First-principles data

According to PBEsol ΔSCF on r²SCAN+rVV10 geometries, a C atom (bonded to 2 F and C, and to Si of the surface) of intact adsorbed hexafluorobutadiene on clean β-Si3N4(0001) surface (adsorbate coverage of 0.67 per nm²) (remark: its lab check passed, but had no case like this; the surface is metastable, as it has a lower form; at best metastable, as a reacted form is lower) has a core-level C 1s binding energy (from the vacuum level of the adsorbate-free surface, calibrated to one measured line) of 294.20 eV.
At the r²SCAN ΔSCF on r²SCAN+rVV10 geometries level, a C atom (in CH2; bonded to 2 H, and to C and Si of the surface) of reacted CH2 (turned into C2H5 (with CH3 from the slab, on Si)) on silylated SiO2 (α-cristobalite, (101) face) with 2.4 –OSi(CH₃)₃ and 2.4 residual OH per nm² (adsorbate coverage of 0.61 per nm²) (remark: its lab check passed, but had no case like this; one of several forms of this termination; other products may be lower) shows a core-level C 1s binding energy (from the vacuum level of the adsorbate-free surface, calibrated to one measured line) of 288.81 eV.
At the RPBE ΔSCF on r²SCAN+rVV10 geometries level, a C atom (bonded to 4 C; C-C 1.52 to 1.55 Å) of intact adsorbed 2,2,6,6-tetramethyl-3,5-heptanedione (enol) on clean (0001) surface of ruthenium (adsorbate coverage of 0.63 per nm²) (remark: its lab check passed, but had no case like this) shows a core-level C 1s binding energy (from the Fermi level, calibrated to one measured line) of 284.90 eV.
At the r²SCAN ΔSCF on r²SCAN+rVV10 geometries level, a C atom (in C12H29N3Ta; bonded to 3 H and C; one of 7 alike) of the adsorbed product of the step O-H* + Ta(NtBu)(NEt2)3 → O-Ta(NtBu)(NEt2)2* + HNEt2 on HfO2(001) (monoclinic, hydroxylated, bridging OH at 7.6 nm⁻²) (adsorbate coverage of 0.95 per nm²) (remark: its lab check passed, but had no case like this; the product may have lower forms) shows a core-level C 1s binding energy (from the vacuum level of the adsorbate-free surface, calibrated to one measured line) of 289.55 eV.
At the r²SCAN ΔSCF on r²SCAN+rVV10 geometries level, a C atom (in C3H9Si; bonded to 3 H and Si; one of 3 alike) of reacted SiMe3Cl (split into C3H9Si (on O) and Cl (on Al)) on (1-102) face of alpha-phase Al2O3, hydroxylated to 4.1 terminally bound and 4.1 bridge-bonded OH per nm² (adsorbate coverage of 0.82 per nm²) (remark: its lab check passed, but had no case like this; other products may be lower) shows a core-level C 1s binding energy (from the vacuum level of the adsorbate-free surface, calibrated to one measured line) of 289.47 eV.
At the HSE06 ΔSCF on r²SCAN+rVV10 geometries level, a C atom (bonded to H, N and C; C-N 1.35 Å, C-C 1.37 Å) of intact adsorbed pyridine on AlN(0001) with 3/4 ML of F (1 ML = one per top-layer Al atom) (adsorbate coverage of 1.00 per nm²) (remark: its lab check passed, but had no case like this; the slab has an unscreened polarization field; the slab's own field lowers the top's lines by roughly 0.55 eV against the substrate's; a bond of the surface opens) shows a core-level C 1s binding energy (from the vacuum level of the adsorbate-free surface, calibrated to one measured line) of 291.95 eV.